DFT results

Si, substitutional Be impurity (BeSi), charge -1, spin 1/2, about C3v symmetry, nucleus: Si with 4 Si at 2.36 to 2.38 Å, 5.77 Å from the atom with the most spin, mean of 3 alike; r2SCAN on HSE06 geometries (remark: probably depends on the cell's size; the isotropic part lacks core polarization); ²⁹Si Fermi contact term: -13.6 MHz; anisotropic HF interaction constant b for ²⁹Si (defined by A∥ = a + 2b): -4.51 MHz
β-Si3N4, C-C pair (CN–CSi), charge +2, spin 1/2, on the N site with 3 Si at a mean 1.73 Å, about Cs symmetry, nucleus: Si with 3 N at 1.73 to 1.77 Å and 1 C at 1.95 Å, 1.95 Å from the atom with the most spin; PBEsol on HSE06 geometries (remark: the isotropic part lacks core polarization); ²⁹Si Fermi contact term: 37.8 MHz; anisotropic HF interaction constant b for ²⁹Si (defined by A∥ = a + 2b): 1.76 MHz
4H-SiC, P-H pair (P_Si–H_i), 4H polytype, charge +1, spin 1/2, on the hexagonal site of Si, about C3v symmetry, nucleus: Si with 4 C at 1.87 to 1.92 Å, 3.15 Å from the atom with the most spin, mean of 6 alike; DD-PBE0 on HSE06 geometries (remark: this charge is never the stable one; the isotropic part lacks core polarization); ²⁹Si Fermi contact term: -7.72 MHz; anisotropic HF interaction constant b for ²⁹Si (defined by A∥ = a + 2b): -1.46 MHz
α-quartz SiO2, B-Ge pair (BSi–GeSi), charge 0, spin 1/2, about C1 symmetry, nucleus: Si with 4 O at 1.61 to 1.62 Å, 3.33 Å from the atom with the most spin; DD-PBE0 on HSE06 geometries (remark: the isotropic part lacks core polarization); ²⁹Si Fermi contact term: 0.07 MHz; anisotropic HF interaction constant b for ²⁹Si (defined by A∥ = a + 2b): -0.39 MHz